Calculations on the band of the O-H stretch of OH bonded to Ga (6 modes per cell) on GaAs(110), with one OH on each top Ga and one H on each top As (1.4 nm² cell) with r2SCAN+rVV10 yield a mean harmonic wavenumber weighted by IR intensity of 3778 cm⁻¹, an anharmonic wavenumber ν̃_anh (Morse approximation) of 3591 cm⁻¹ and a harmonic frequency ω of the deuterated analog (D for H) of 2751 cm⁻¹.